- Ir(EtCp)(chd) adsorbed on Ir(211) precovered with 7.7 O per nm², 1.82 nm² cell, chd: 1,3-cyclohexadiene: optB88-vdW//rev-vdW-DF2 (remark: the same calculation in rev-vdW-DF2 missed its lab check on clean surfaces; it binds differently on the clean surface) coverage-induced change in adsorption energy from the clean surface (positive if weaker) 2.66 eV
- MoCl4 adsorbed on Mo(110) with an O precoverage of 10.7 nm⁻², lateral cell area: 1.12 nm²: optB88-vdW//rev-vdW-DF2 (remark: the same calculation in rev-vdW-DF2 missed its lab check on clean surfaces; it may split as it lands; a ligand has nearly left the adsorbed molecule; an adsorbed state may be short-lived; the layer has a lower arrangement that the search missed) coverage-induced change in adsorption energy from the clean surface (positive if weaker) 2.94 eV
- CH2CHCH2O on CO-precovered Rh(111) (5.7 CO/nm²), lateral cell area: 1.57 nm²: r²SCAN+rVV10//rev-vdW-DF2 (remark: the same calculation in rev-vdW-DF2 missed its lab check on clean surfaces; the slab's lower magnetic state isn't used; the clean surface's cell may differ in width) coverage-induced change in adsorption energy from the clean surface (positive if weaker) -0.25 eV
- CH3C(O)CHC(CH2)O adsorbed on Ru(0001) with an Si precoverage of 15.7 nm⁻², lateral cell area: 1.59 nm²: RPBE//rev-vdW-DF2 (remark: the same calculation in rev-vdW-DF2 missed its lab check on clean surfaces; the search may have missed a lower arrangement of the layer; the clean surface's cell may differ in width) coverage-induced change in adsorption energy from the clean surface (positive if weaker) -0.62 eV
- CO adsorbed on Co/Si-terminated CoSi(100) precovered with 3.8 CO per nm², lateral cell area: 1.56 nm²: r²SCAN+rVV10//rev-vdW-DF2 (remark: the same calculation in rev-vdW-DF2 missed its lab check on clean surfaces; the slab's lower magnetic state isn't used; the clean surface's cell may differ in width) coverage-induced change in adsorption energy from the clean surface (positive if weaker) 0.01 eV
- SiH2I adsorbed on the Cp-precovered, Ni/Si-terminated NiSi(111) surface (1.9 Cp/nm²), lateral cell area: 1.54 nm²: r²SCAN+rVV10//rev-vdW-DF2 (remark: the same calculation in rev-vdW-DF2 missed its lab check on clean surfaces; the clean surface's cell may differ in width) coverage-induced change in adsorption energy from the clean surface (positive if weaker) -0.08 eV